DFT results

SevenNet-0 (machine-learned potential) run on Au2K2Se3S (#38) finished: volume per atom = 28.2 Å³/atom
r2SCAN+D3(BJ) run on NbS2 (#166), under 0.5 GPa pressure finished: volume per atom = 19.6 Å³/atom
HSE run on K3TlIn2I6 (Cm) finished: volume per atom = 45.4 Å³/atom
PET-OMat-S (machine-learned potential) run on PtPd3 (R-3m) finished: volume per atom = 15.3 Å³/atom
r2SCAN+rVV10 run on W3Se4Te2 (P-3m1) finished: volume per atom = 22.4 Å³/atom
CHGNet 0.3.0 (machine-learned potential) run on W5Ta (#65), under 1.5 GPa pressure finished: volume per atom = 16.4 Å³/atom
HSE run on YSc3In2N6 (P3m1), +4.5% biaxial strain in the (10-10) plane finished: volume per atom = 13.0 Å³/atom
GGA-PBEsol run on Al3B2As5 (#160) finished: volume per atom = 19.1 Å³/atom